DFT results

Mn2Ni [Immm] by r²SCAN => density 7.14 g/cm³, energy above competing phases 2 meV/atom, cohesive energy 3.90 eV/atom, states at Fermi level 0.53 per eV per atom
Pd5TeV [P4/mmm], double counting: fixed, bands: r2scan, kelvin: 600 by r2SCAN+DMFT at 600 K with a fixed double counting => magnetic ions' share of the states at the poorer edge of the gap by DMFT, taken as 0 if there is no gap or a wide band sets it 0.00 %